* monoclinic hafnium oxide [P21/c], Ba-vacancy pair (Ba_{Hf}–V_{O}), charge -3, spin 1/2, on the O site with 3 Hf at a mean 2.08 Å, about C1 symmetry, nucleus: Hf with 7 O at 2.11 to 2.24 Å, 3.23 Å from the atom with the most spin: HSE06 (remark: hardly checked against measurements for such a metal; the orbital term is left out, and may be large; the isotropic part lacks core polarization) ¹⁷⁷Hf A-tensor eigenvalue of smallest magnitude -1.91 MHz, ¹⁷⁷Hf A-tensor eigenvalue of intermediate magnitude -14.8 MHz, ¹⁷⁷Hf principal hyperfine coupling constant (largest in magnitude) -16.1 MHz